Calculated properties

When CdPbF6 in R-3 is calculated with PET-MAD-S 1.6 (machine-learned potential), the volume is 15.8 Å³/atom.

We ran MACE-MPA-0+D3(BJ) (machine-learned potential) on triclinic Al2SeSBr2 in No. 2 and found that its energy of formation is -1.19 eV/atom.

We ran r²SCAN+SOC on rhombohedral BaSiF6 in No. 166 (+2% uniaxial strain along [0001]) and found that its energy relative to the unstrained cell is 1.842 meV/atom and its uniaxial stress, positive in tension is 2.172 GPa.

We ran r²SCAN+SOC on hexagonal TiIrGe in No. 187 (-0.75% uniaxial strain along [0001]) and found that its density of states within about 0.2 eV of the Fermi level is 0.619 states/eV per atom, its mean Fermi velocity is 4.440 10⁵ m/s, its energy relative to the unstrained cell is 0.855 meV/atom and its uniaxial stress, positive in tension is -2.546 GPa.

As measured, unstrained CuAlSe2 (chalcopyrite, I-42d) has a band gap of 2.71 eV. When tetragonal CuAlSe2 in No. 84 (+1.5% biaxial strain in the (001) plane) is calculated with r²SCANh, the computed band gap is 3.55 eV.

We ran PET-MAD-S 1.6 (machine-learned potential) on tetragonal CaPtN in No. 131 (+4.5% biaxial strain in the (110) plane) and found that its volume is 17.6 Å³/atom.

When ReAlPb in I4mm is calculated with GGA-PBEsol, the lowest optical phonon at the zone centre (negative if imaginary) is 103.8 cm⁻¹.

When trigonal HIrS2 in No. 156 is calculated with GGA-PBEsol, the mean electron mass is 0.43 m_e.